Calculated properties

a shorted capacitor of polar (Pca21) Hf0.5Zr0.5O2 (001) between Mo(110) electrodes, 8 cation planes thick, ordered alloy, bcc Mo strained to fit the film, abrupt single-domain model, polarization counted from cubic fluorite, with Ru in place of the metal of the electrode's first plane at its top interface, polarized away from the top interface by RPBE on r²SCAN+rVV10 geometries (remark: the same calculation in HSE06 missed its lab check) -> electron SBH at the interface on the tail side of the polarization vector 1.67 eV, n-type SBH (polarization into the interface) 1.32 eV, depth of the valence-band maximum below the electrode Fermi level (P away from the interface) 2.47 eV, p-type Schottky barrier with polarisation pointing towards the interface 2.82 eV
Pca2_1 Hf0.5Zr0.5O2(111) ferroelectric capacitor with Pt(111) electrodes under short-circuit boundary conditions, 6 cation planes thick, ordered alloy, fcc Pt strained to fit the film, abrupt single-domain model, polarization counted from cubic fluorite, with 1 O removed for each outermost cation at its top interface, polarized away from the top interface by RPBE on r²SCAN+rVV10 geometries (remark: the same calculation in HSE06 missed its lab check) -> electron SBH at the interface on the tail side of the polarization vector 1.46 eV, n-type SBH (polarization into the interface) 2.14 eV, depth of the valence-band maximum below the electrode Fermi level (P away from the interface) 2.70 eV, p-type Schottky barrier with polarisation pointing towards the interface 2.03 eV